Computed values

PBEsol predicts that Sc migration in bulk Rh (remark: the same calculation in r2SCAN missed its lab check) has an E(substitutional Sc) − E(most stable Sc state there) of 0.00 eV and a relative energy of the substitutional Sc–vacancy pair on Rh sites, referenced to the most stable Sc state there of 1.92 eV.